Computed values

compound  space group  system  functional  result
pyrite-type iron ditelluride  -  (001) facet, film thickness 15.4 Å  DFT-LDA  electron affinity 4.78 eV
tin sesquiselenide  Pnma  -  MS1  theoretical smallest direct gap 0.675 eV
cotunnite hafnium oxide  Pnma  iron substituting for hafnium, 1 out of 8  SOGGA11  substitution energy 8.31 eV
barium nitride hydride  P-3m1  sulfur substituting for nitrogen, 1 out of 9  DFT (PBEsol)  substitution energy -1.44 eV
NiCu2Al2  -  (010)-oriented film, thickness ≈ 7 Å, indexed as {001} in the underlying tetragonal cell, Ga substituted for the outermost Al  SG4  density of states within about 0.2 eV of the Fermi level 0.382 states/eV per atom
MgLa2  Cmcm  (100) facet, film thickness 5.7 Å  DFT (r2SCAN)  density of states within about 0.2 eV of the Fermi level 1.358 states/eV per atom
POF  P21  neutral fluorine vacancy, supercell size: 36 atoms  r²SCAN+D3(BJ)  net spin moment of the cell 1 μB; largest spin moment on one atom 0.205 μB
magnesium orthosilicate  Cmc21  rhodium substituting for silicon, 1 out of 6  DFT (r2SCAN)  lattice constant a 2.798 Å; lattice constant b 9.418 Å; lattice constant c 9.452 Å; mean distance from the doped site to its 6 nearest neighbours 1.988 Å; change in volume per atom 2.585 %